DFT results

## NH₂ on Ru(0001) in the presence of preadsorbed EtCp (1.3 ligands/nm²), 1.59 nm² of surface per periodic cell
rev-vdW-DF2 results
shortest bond from adsorbate N to surface Ru: 2.11 Å
N-H bond length within the adsorbate: 1.02 Å